Calculated properties

We ran transition-state theory on optB88-vdW//r²SCAN+rVV10 on the reaction O-H* + MoCl5 → O-MoCl4* + HCl at a full inhibitor layer of pyrrole (bound by pyrrole + OH* → C4H4N* + H2O; 2.7 per nm²), less one molecule per cell, on amorphous Al2O3 with 7.2 OH per nm² (1.11 nm² cell, gas at 10 Pa) (remark: not checked against measurements; an unconfirmed saddle; one patch of a glass that a learned potential made; the separated products may be too high; the slab has a lower form; with estimated vibrations) and found that its log10 of the site-normalised net rate (s⁻¹) at 250 °C, parallel reactions not considered is 4.0, its log10 of the site-normalised net rate (s⁻¹) at 400 °C, parallel reactions not considered is 4.1 and its log10 of the site-normalised net rate (s⁻¹) at 550 °C, parallel reactions not considered is 4.0.
We ran ωB97X-D3(BJ) on the product complex (PC) of CH3C(O)OH(g) + Si(O)(OSiH3)3(g) → CH2C(O)OH(g) + Si(OH)(OSiH3)3(g) (doublet; second reactant: a molecular model of a non-bridging oxygen, which is an Si-O radical; surface modeled: silica) and found that its ΔS with respect to the free reactants at 298 K and 1 bar is -199.8 J/(mol K), its total Hirshfeld charge of the reactant 1 fragment is 0.22 e and its net spin population on the first reactant fragment is 0.99.
When an O atom (neighbours Zn at 1.97 Å (which has 4 O), Zn at 1.98 Å (4 O), In at 2.16 Å (6 O), In at 2.18 Å (5 O); 3.59 Å from the defect) at an O vacancy (charge +1; the missing O was bonded to 2 In and 1 Zn; nearest metals In at 2.0 Å, In at 2.0 Å, Zn at 2.2 Å, Zn at 3.1 Å and Ga at 3.1 Å) in a-InGaZnO4 (low density, 5.24 g/cc) is calculated with r²SCAN (remark: a learned potential made the glass; this form is never the stable one in HSE06), the site-projected s spin magnetisation (PAW sphere) is 0.006 electrons and the p-orbital spin population in the atom's PAW sphere is 0.039 electrons.
When the reaction CHCCHCCCHCHO* → CHCCHCCCHCO* + H* on Ru(10-11) is calculated with RPBE//rev-vdW-DF2, the forward activation barrier from the adsorbed reactant is 0.15 eV and the apparent activation barrier, referenced to the gas-phase reactant is -5.14 eV.
We ran r²SCAN with semicore states on an O atom (bonded to 3 In and 1 Zn at 1.93 to 2.27 Å) in amorphous In-Ga-Zn oxide (In:Ga:Zn = 3:2:1) (defect-free, quenched sample 1) (remark: such values missed their lab check; a learned potential made the glass) and found that its ¹⁷O quadrupolar coupling constant C_Q is 1.82 MHz.
We ran transition-state theory on rev-vdW-DF2//r²SCAN+rVV10 on MoOCl4 adsorbed on a full inhibitor layer of bis(dimethylamino)dimethylsilane (bound by SiMe2(NMe2)2 → SiC6H17N2* + ½ H2; 2.0 per nm²) on bare (110) face of molybdenum (1.54 nm² cell, gas at 10 Pa) (remark: not checked against measurements; the adsorbed precursor is ionized, so this holds only at about one per cell; with estimated vibrations) and found that its log10 of the equilibrium site occupancy (fraction of sites) by the intact molecule at 400 °C, neglecting reactions is 0.0.
We ran r²SCAN+rVV10 on the P21/c monoclinic phase of ZrO2 with Si dopants occupying 6.25% of cation sites (clamped to the polar phase's (001) plane at +2% biaxial strain, in its own lowest orientation, one quasi-random Zr30Si2O64 cell) (remark: not checked against measurements) and found that its ⟨ε^S⟩, static relative permittivity is 19.1, its static relative permittivity perpendicular to the film, strain fixed, long and twofold axes in-plane is 21.1, its ε_∞ (mean) is 4.76, its lowest principal clamped static permittivity ε^S is 16.3, its intermediate principal low-frequency dielectric constant at constant strain, ionic plus electronic is 19.6 and its largest eigenvalue of the static dielectric tensor at fixed strain is 21.3.
When the etch step (*O)2SnF2 + H2O(g) → (*O)SnF2(OH) + *OH (H2O breaking the Sn-O back bond; once the site has reacted with 1 HF; Sn in place of the reacting Si atom; the site also has a dative bond to *OH) on α-cristobalite SiO2(101) with 4.9 single silanols per nm² (1.63 nm² cell) is calculated with r²SCAN+rVV10 (remark: the saddle covers only part of the step), the ZPE correction to E_a (adsorbed state → TS) is -0.10 eV and the ZPE(TS) − ZPE(separated reactants) is 0.01 eV.
When the reaction Ru(tmm)(CO)3 → Ru(tmm)(CO)2* + CO* (Ru(tmm)(CO)3 = tricarbonyl(trimethylenemethane)ruthenium) at a full inhibitor layer of 2,2,6,6-tetramethyl-3,5-heptanedione (enol) (bound by Hthd → C11H19O2* + ½ H2; 1.3 per nm²) on bare (111) face of copper (1.48 nm² cell) is calculated with r²SCAN+rVV10 (remark: the inhibitors move aside, over an unknown barrier), the Bader charge of the reacting Cu atom at the transition state is 0.14 e, the Bader charge of the reacting Ru atom at the transition state is 0.61 e and the Bader charge of the reacting C atom at the transition state is 0.76 e.
When an O atom (bonded to 1 Ga and 2 Zn; 3.08 Å from the defect) at an O vacancy holding one H (charge +1; as H on metal; the missing O was bonded to 2 In and 1 Zn; nearest metals In at 1.9 Å, In at 2.2 Å, Zn at 3.0 Å, Ga at 3.2 Å and In at 3.7 Å) in amorphous In-Ga-Zn oxide (In:Ga:Zn = 3:1:1) is calculated with HSE06 on r²SCAN geometries (remark: such values missed their lab check; a learned potential made the glass; includes a lasting rearrangement of the glass; the sign means little, as η is near 1), the ¹⁷O quadrupolar coupling constant C_Q is -4.29 MHz.
We ran rev-vdW-DF2 on the reaction BH* → B* + H* on Rh(111) (remark: not checked against measurements) and found that its reaction energy relative to isolated adsorbed species, without coadsorbate interactions is 0.15 eV.
When an M-phase (P21/c) ZrO2 (-111) film with 5 layers of metal ions and vacuum on both sides (with 1 HCl taken up on each face per 44 Å² cell) is calculated with r²SCAN+rVV10 (remark: not checked against measurements), the mean bond distance for surface chlorine with 1 nearest-neighbour cation is 2.61 Å, the Bader charge averaged over surface Cl atoms with 1 cation–Cl bond is -0.73 e, the average bond length of 3-fold coordinated surface O is 2.13 Å, the avg. Bader charge of surface O (CN = 3) is -1.31 e, the average bond length of 4-fold coordinated surface O is 2.19 Å and the avg. Bader charge of surface O (CN = 4) is -1.35 e.
We ran r²SCAN with HSE06 band edges on Cd substituting for Al in aluminum nitride (AlN) (with the pure elements as reservoirs) (remark: not converged with the cell's size; not checked against measurements) and found that its midgap formation energy is 4.92 eV and its stable charge state q at midgap E_F is -1 e.
We ran r²SCAN+rVV10 on the reaction WF6 → WF5* + F* at a full inhibitor layer of aniline (bound by aniline → C6H6N* + ½ H2; 4.5 per nm²), less one molecule per cell, on clean TiN (100) facet (1.78 nm² cell) (remark: not checked against measurements; the top may be a constrained point on the way into the layer) and found that its saddle-point energy relative to the isolated reactants is -0.53 eV and its E_TS(inhibited) − E_TS(uninhibited), each at its best site is 2.59 eV.
We ran r²SCAN + one-dimensional multiphonon theory with HSE06 coupling on Pb substituting for Ga in gallium(III) nitride (GaN) (net spin 0 μB at charge +1 and 1 μB at charge 0) (remark: other routes probably dominate; such values missed their lab check badly, and real capture can be far faster) and found that its direct nonradiative multiphonon hole capture cross section at T = 300 K, initial charge state 0 is 8.9e-24 cm².
We ran RPBE//rev-vdW-DF2 on AlH(CH3)2Br on the Al/Sc-terminated (111) surface of Al3Sc (remark: the same calculation in rev-vdW-DF2 missed its lab check; some starts fell apart, so it may be short-lived) and found that its E_f (vs. Al(s), HBr(g), CH4(g), H2(g)) is -0.40 eV.
When the gas-phase dissociative electron attachment e⁻ + TiF2(NMe2) → TiF2⁻ + NMe2 is calculated with r²SCAN-D4//ωB97X-D3(BJ) (remark: not checked against measurements), the minimum energy thermochemically required for the reaction at 0 K is 2.83 eV.
When the reaction La* + NH3(g) → La(NH3)* at a top La atom (originally bonded to 9 F) on LaF3(0001) (1.33 nm² cell) is calculated with r²SCAN+rVV10 (remark: not checked against measurements), the reaction energy of the ligand's uptake is -0.94 eV.
When interstitial H in amorphous In-Ga-Zn oxide (In:Ga:Zn = 2:1:3) is calculated with HSE06 + transition-state theory with r²SCAN prefactors (remark: a learned potential made the glass; the activation energy is too high, to judge by measurements), the standard deviation among samples of the activation energy of the defect diffusivity D, charge +1, 100 to 400 °C is 0.13 eV.
When gaseous TiI3 (name: titanium triiodide) is calculated with r²SCAN-D4//ωB97X-D3(BJ) (remark: not checked against measurements; probably a little low, as the bonds to iodine come out too short), the vertical electron affinity (VEA) is 1.90 eV and the vertical detachment energy of the anion is 2.52 eV.
When the CH2N* ⟶ CH2* + N* dissociation on the mixed Ru/Si-terminated (110) facet of RuSi (CsCl type) is calculated with harmonic transition-state theory on r²SCAN+rVV10//rev-vdW-DF2 (remark: the same calculation in rev-vdW-DF2 missed its lab check on barriers), the log10 of the forward rate constant in s⁻¹ at 200 °C is -9.8, the log10 of the forward rate constant in s⁻¹ at 300 °C is -5.8, the log10 of the forward rate constant in s⁻¹ at 400 °C is -3.0 and the log10 of the backward rate constant in site⁻¹ s⁻¹ at 300 °C and unit coverages is 1.6.
When copper dialuminide (CuAl2) [I4/mcm] (0.2 at.% excess Al) is calculated with PBEsol + dilute-defect thermodynamics (remark: the same calculation in r2SCAN missed its lab check on diffusion in compounds; a lower path may exist), the Arrhenius activation energy of D_c for the Cu antisite-vacancy pair at 300 °C, including defect formation and migration is 3.48 eV.
We ran r²SCAN+rVV10 on the reaction In(CH3)3(g) → In(CH3)2* + CH3* (dissociative adsorption) at the two atoms of one dimer (bare As and bare As) on clean GaAs(001)-β2(2×4) (the dimer is a top one, 2.55 nm² cell) and found that its R(In-As) in the transition-state geometry, new bond is 4.34 Å, its R(C-As) in the transition-state geometry, new bond is 2.35 Å, its d(In–C) at the TS (bond cleaved) is 2.59 Å and its lower bound on the TS imaginary frequency is 179 cm-1.
We ran r²SCAN+rVV10 on bis(ethylcyclopentadienyl)ruthenium adsorbed on a full inhibitor layer of bis(dimethylamino)dimethylsilane (bound by SiMe2(NMe2)2 + H* → SiC4H12N* + C2H7N; 2.0 per nm²) on amorphous TiO2 film surface with an areal OH density of 4.1/nm² (1.46 nm² cell) (remark: not checked against measurements; one patch of a glass that a learned potential made) and found that its adsorption energy for molecular (undissociated) adsorption, negative if favourable is -0.82 eV.